First-principles data

| Compound | Symmetry | System | Method | Remark | Result |
|---|---|---|---|---|---|
| In3PAs2 | Imm2 | (100) surface, 4.3 Å film | DFT (LDA) | doubtful: it includes the strain energy of another functional's geometry | surface energy 0.57 J/m² |
| Ir4RhAl5 | No. 123 | (110) surface plane, 8.5 Å film | DFT-PBEsol | - | work function 5.12 eV |
| Ca2IrO4 | Cmmm | - | DFT-PBEsol | - | elastic Debye temperature 433.4 K |
| BaAu3Ge | No. 107 | (100) surface plane, 4.7 Å film | DFT-r2SCAN | - | density of states within about 0.2 eV of the Fermi level 0.595 states/eV per atom |
| Ti8C2N3 | No. 12 | - | PET-OMAD-S (machine-learned potential) | - | volume 11.6 Å³ per atom |
| spinel CdIn2O4 | Fd-3m | Mo substituting for In, 1 in 8 | DFT-PBEsol | doubtful: the moment doesn't fit the electron count, so bands are partly filled on this k-mesh | net spin moment of the cell 2.361 μB; largest spin moment on one atom 1.439 μB |
| Ca3PdIn3Ge2 | No. 157 | neutral indium vacancy, 27-atom cell | DFT-r2SCAN | - | mean outward shift of the defect site's first shell of neighbours -0.019 Å; largest shift of a host atom 0.191 Å |
| Ag6ZnGa5 | No. 12 | - | DFT-r2SCAN | - | density of states within about 0.4 eV of the Fermi level 0.305 states/eV per atom |
| Au3Cu2Zn3 | No. 189 | (10-10) surface plane, 18.1 Å film | vdW-DF3-opt1 | doubtful: it includes the strain energy of another functional's geometry | surface energy 1.25 J/m² |
| Ti2RhSi2 | P4/mbm | (100) surface, 12.2 Å film | vdW-DF3-opt1 | doubtful: it includes the strain energy of another functional's geometry | surface energy 2.47 J/m² |
| ZrCrB | No. 129 | - | SevenNet-0 (machine-learned potential) | - | elastic constant C44 49.61 GPa; Poisson's ratio (Hill average) 0.348 |
| V3GaC | No. 63 | (110) surface plane, 11.3 Å film | r2SCAN+SOC | doubtful: it includes the strain energy of another functional's geometry | surface energy 2.97 J/m² |
| β-tricalcium dinitride | - | (10-10) surface plane, 3.5 Å film | DFT-r2SCAN | - | surface energy 0.75 J/m² |
| Au2Cu | No. 139 | (001) surface plane, 11.4 Å film | HSEsol+SOC | doubtful: the k-mesh, or the interpolation on it, may be too coarse | work function 5.14 eV |
| W4Mo4Cr | No. 69 | (100) surface plane, 8.8 Å film | DFT-HSE06 | doubtful: it includes the strain energy of another functional's geometry | surface energy 3.50 J/m² |
| Cd7Se5Te2 | No. 160 | indium at the cadmium position (site 7 of 7), 1 in 21 | DFT-HSE06 | - | calculated widest gap near the Fermi level 0.201 eV; calculated gap between filled and empty levels 0.000 eV |